Q: What does r2SCAN meta-GGA give for Zr2SeS2 [C2/m]?
A: The CIE L* is 58, the a* is 15, the yellowness (b*) is 7 and the CIE 1976 a,b chroma is 16.

Task: estimate the r2SCAN+rVV10 result for Ni2MnTe3 [No. 11].
Answer: formation enthalpy -0.3 eV/atom

Task: estimate the HSE06 hybrid DFT result for Ra2Rh3O8 [No. 2].
Answer: highest Rh on-site moment magnitude within atom-centered spheres 0.51 Bohr magnetons and highest O on-site moment magnitude within atom-centered spheres 0.16 Bohr magnetons

Task: estimate the r2SCAN+rVV10 result for CeHIBr [No. 164].
Answer: local magnetic moment on Ce 0.94 Bohr magnetons

Q: What does r2SCAN meta-GGA give for Sc4MgHf [No. 123]?
A: The D(E_F) with spin-orbit interaction is 0.66 per eV per atom and the cohesive energy E_c including the spin-orbit interaction is 3.93 eV/atom.

Task: estimate the r2SCAN+U+rVV10 result for CsIn2TiI6 [Cm].
Answer: energy above the convex hull 27 meV/atom, volumetric mass density 4.89 g/cm3 and formation energy per atom including spin-orbit coupling -0.923 eV/atom

Q: What does r2SCAN meta-GGA give for YHfNi [No. 129]?
A: The optical dielectric constant (real part, 633 nm) is 3.4 and the optical dielectric constant (imaginary part, 633 nm) is 18.

Q: What does HSE06 hybrid DFT give for Tl2UPu2Se6 [No. 12]?
A: The calculated minimum direct band gap is 1.90 eV.

Task: estimate the r2SCAN meta-GGA result for Nb2CuGa3 [P63/mmc].
Answer: shear modulus 106 GPa, tensile modulus 264 GPa, Poisson's ratio 0.24, volumetric mass density 8.57 g/cm3, bulk modulus under hydrostatic loading 169 GPa and universal anisotropic index 0.02

Q: What does r2SCAN meta-GGA give for La2CoC4 [No. 72] (remark: metallic, and in good metals electrons carry most of the heat)?
A: The ratio of bulk to shear moduli (K/G) is 2.57, the longitudinal sound velocity is 5.36 km/s, the transverse speed of sound is 2.72 km/s, the average acoustic velocity is 3.04 km/s, the θ_D is 366 K and the κ_L,min is 0.98 W m-1 K-1.

Task: estimate the r2SCAN meta-GGA result for ScMg4Ag [P4/mmm].
Answer: unscreened plasma frequency 4.86 eV, Fermi velocity v_F (rms) 5.98 ×10⁵ m/s, product of resistivity and mean free path 13.4 ×10⁻¹⁶ Ω m², lowest free-carrier plasma energy 3.60 eV, Drude plasma energy (maximum over directions) 5.38 eV and resistivity–mean free path product along the best axis 11.2 ×10⁻¹⁶ Ω m²

Q: What does r2SCAN meta-GGA give for Sc2TeO6 [P42/mnm]?
A: The band gap pressure coefficient is 22.0 meV/GPa, the calculated hydrostatic deformation potential of the gap (dE_g/dlnV) is -4.12 eV, the calculated V(∂E_g^dir/∂V) is -4.12 eV and the bulk modulus under hydrostatic loading is 188 GPa.

Q: What does r2SCAN+U+rVV10 shifted to the HSE06 gap give for MgV3I8 [No. 12]?
A: The refractive index in the long-wavelength limit is 2.10, the ε_∞ is 4.42, the n at 589 nm is 2.17, the static electronic birefringence is 0.065, the 589 nm birefringence is 0.077 and the V_d is 23.

Task: estimate the r2SCAN+rVV10 result for KAuAsS3 [No. 12].
Answer: valence-band separation E_v1 − E_v2 0.22 eV

Task: estimate the r2SCAN meta-GGA result for AgRhIO6 [No. 163].
Answer: DOS(E_F) 0.31 per eV per atom

Task: estimate the r2SCAN meta-GGA result for HfZr2N3 [No. 164].
Answer: ε_2^inter(0.5 eV) 68, ε_2^inter(0.75 eV) 15, ε_2^inter(1 eV) 5.8, ε_2^inter(1.25 eV) 3.0, ε_2^inter(1.5 eV) 1.8 and ε_2^inter(2 eV) 0.94